r2SCAN on r2SCAN+rVV10 geometries gives a surface Hf atom (bonded to 4 O, and to 2 F of the adsorbate; 0.8 Å below the adsorbate-free surface's top heavy atom) beside reacted WF6 (split into F5OW (with O from the slab, on Hf) and F (on Hf)) on pristine (001) facet of m-HfO2 (adsorption density 0.95 nm⁻²) (remark: the surface is metastable, as it has a lower form; other products may be lower) a ground-state Bader charge of Hf of 2.60 e and a final-state Bader charge of Hf, including the core-hole charge of 2.77 e.